First-principles data

At the r²SCAN with independent particles and HSE06's gap, where absorption reaches 1 per μm level, tetragonal Ag1 F5 Si1 (I-4) (gap: HSE06, wavelength: 589, thickness: 500) (remark: by direct transitions alone, 1.01 eV above the indirect gap) shows a photon energy at which absorption reaches 1 per μm of 6.01 eV.
According to DFT-PBE, cubic Sb1 Se1 Ti6 (Pm-3) has a density of 6.00 g/cm³, an energy above competing phases of 139 meV/atom, a cohesive energy of 4.99 eV/atom and a states at Fermi level of 1.64 per eV per atom.
According to phonons alone in r²SCAN, at 300 K, MAX-phase Ti2GeC has a mean free path of electrons at 300 K in r2SCAN of 7.5 nm.
At the r²SCAN+rVV10 level, LiSiF5 (C2/c) shows a density of 2.98 g/cm³, an energy above competing phases of 32 meV/atom and a cohesive energy of 4.94 eV/atom.
At the DFT-r2SCAN level, cubic Al2 Au1 Li1 (Fm-3m) shows a net magnetic moment of 0.0 μB/atom.
According to DFT-r2SCAN, Pb2SiN4 (Fd-3m) has a formation energy of 0.5 eV/atom.
At the DFT-r2SCAN level, rhombohedral F6 Pb1 Se1 (R-3) shows a formation energy of -2.0 eV/atom.
According to DFT-HSE06, tetragonal Ba6 Cd1 Nb2 O18 Sn3 (I4mm) has a calculated band gap of 3.5 eV.
According to rev-vdW-DF2, orthorhombic I1 In1 Te1 (Cmc2_1) has a calculated least direct gap of 1.14 eV.
At the r²SCAN, from the optical spectrum level, MgPdZn (Pnma) shows a plasma energy of the free electrons of 6.01 eV.
At the DFT-r2SCAN level, hexagonal Li1 Se2 V1 (P6_3/mmc) shows a largest atomic moment of 1.61 μB and a magnetisation of 0.00 T.
According to r²SCAN+rVV10, orthorhombic Cl1 Cs3 Ge2 Pt2 (Cmcm) has a density of 5.74 g/cm³, a cohesive energy of 3.87 eV/atom and a states at Fermi level of 0.194 per eV per atom.